Within HSE06@PBE, tetragonal NbLuO4 (I41/amd) is found to have a theoretical band gap of 6.05 eV.
a (11-20)-oriented wurtzite GaAs surface (P63mc) (12.2 Å thick layer) was studied in SevenNet-l3i5 (machine-learned potential), where its surface energy equals 0.49 J/m2. Experiment gives GaAs (F-43m) a surface energy of 0.76 J/m² ((110) face, fracture surface energy).